First-principles data

monoclinic Cs4Sb2O5 (Cm, #8)
functional: r2SCAN+rVV10
energy of formation: -1.7 eV/atom